* tetragonal Cu2BeGeSe4 in I-42m: HSE06 calculated band-gap energy 0.8 eV
* Pr2SeS2 in P-3m1, (01-11) surface: r²SCAN surface energy 0.5 J/m2
* hexagonal HoPdZn in P-62m: isotropic Eliashberg theory in r2SCAN isotropic Eliashberg Tc (r2SCAN, SOC-corrected where applicable) 2.2 K
* SrSiO3 in P-1: HSE06 calculated lowest direct bandgap 6.48 eV